DFT results

orthorhombic PrOs₄Si₂ (space group Cmmm), (010)-oriented surface; r²SCAN; work function: 2.8 eV